DFT results

GGA-PBEsol predicts that AgPt6Zn [P4/mmm, No. 123] (+1% uniaxial strain along [100]) has a DOS within ~0.2 eV of EF of 0.781 states/eV per atom, a strain-induced change in total energy of 0.626 meV atom⁻¹ and a uniaxial stress σ (positive in tension) of 1.366 GPa.
revPBE predicts that SrAg2Si2 [I4/mmm] has a DOS within ~0.2 eV of EF of 0.306 states/eV per atom.
r2SCAN+rVV10 gives beta-In2Se3 (remark: doubtful) a DOS within ~0.2 eV of EF of 0.052 states/eV per atom.
WC predicts that C2SiTa [P6_3mc, No. 186] (+3.6% biaxial strain in the (0001) plane) has a DOS within ~0.2 eV of EF of 0.336 states/eV per atom.
GGA-PBE gives Sc2MgTl [Fm-3m] a DOS within ~0.2 eV of EF of 1.017 states/eV per atom and a Fermi-surface average of vF of 2.027 10⁵ m/s.
GGA-PBE predicts that NiAs-type NiTe (remark: doubtful) has a DOS within ~0.2 eV of EF of 0.653 states/eV per atom and a Fermi-surface average of vF of 4.383 10⁵ m/s.
r²SCAN predicts that tetragonal BMo2 [I4/mcm, No. 140] (-1% biaxial strain in the (001) plane) has a DOS within ~0.2 eV of EF of 0.633 states/eV per atom, a strain-induced change in total energy of 4.169 meV atom⁻¹ and a half-trace of the in-plane stress tensor (compression negative) of -5.247 GPa.
GGA-PBEsol gives NbO3Sr [Pm-3m, No. 221] (at 20 GPa) a DOS within ~0.2 eV of EF of 0.207 states/eV per atom.
GGA-PBEsol predicts that Al2Mo [Fm-3m, No. 225] has a DOS within ~0.2 eV of EF of 1.141 states/eV per atom, a Fermi-surface average of vF of 3.621 10⁵ m/s, a spin polarization around the Fermi energy of -9.74 % and a highest spin magnetic moment among all atomic sites of 0.575 μB.
GGA-PBEsol predicts that Ca6CdSr [P4/mmm, No. 123] (+1.6% biaxial strain in the (001) plane) has a DOS within ~0.2 eV of EF of 1.006 states/eV per atom, a strain-induced change in total energy of 0.672 meV atom⁻¹ and a half-trace of the in-plane stress tensor (compression negative) of 0.233 GPa.
GGA-PBEsol predicts that Cu2LiP2 [I4/mmm, No. 139] (+2.4% uniaxial strain along [001]) has a DOS within ~0.2 eV of EF of 0.193 states/eV per atom.
WC predicts that ordered GaAs0.5Sb0.5 [P-4m2, No. 115] (at 2 GPa) has a DOS within ~0.2 eV of EF of 0.388 states/eV per atom.